Compound; Symmetry; Method; Ratio of absorption cross-section to particle volume for a small sphere suspended in water at wavelengths of 400 to 700 nm [μm²/μm³]; Ratio of absorption cross-section to particle volume for a small sphere suspended in water at wavelengths of 700 to 1350 nm [μm²/μm³]
Sr2Pd3AlSn4; P-4m2; r2SCAN; 24; 7.1
TiNbCrMn; F-43m; r2SCAN; 8.2; 5.6
PdPtZn3; Cmcm; r2SCAN; 26; 3.5
TiFeRhSn; F-43m; r2SCAN; 11; 4.7
LaPt; Cmcm; r2SCAN; 14; 11
ZrTi2AuC; P4/mmm; r2SCAN; 14; 4.3
MgPd2Ag2; C2/m; r2SCAN; 26; 5.6
YMg2Pd4In; R-3m; r2SCAN; 26; 4.7
La4NiPd3; Pmm2; r2SCAN; 18; 6.9
YAuSb2; P4/nmm; r2SCAN; 12; 4.9
HfCuZnSn; Pmmm; r2SCAN; 13; 6.4
YAgGe2; P4/mmm; r2SCAN; 16; 3.6